Computed values

- the reaction TiF4* → TiF3* + F* on Al-terminated Al3Ti(110) precovered with 17.1 Al per nm², 1.4 nm² cell: RPBE//rev-vdW-DF2 (remark: a structure isn't fully relaxed; DFT didn't follow the whole path; it binds differently on the clean surface) transition-state destabilization relative to the clean surface, both energies referenced to the gas (positive = less stable) 0.54 eV
- clean Au(111), ordered monolayer of the carboxylic acid C13H23F3O2 (R-COOH → RCOO* + ½ H2, R = 12,12,12-trifluorododecyl), 4.58 molecules/nm², 1 per cell: optB88-vdW on rev-vdW-DF2 geometries (remark: this kind of calculation missed its lab check; such changes were mostly too negative; noisy by about 0.05 eV; without the herringbone reconstruction) WF shift vs. uncoated substrate 0.68 eV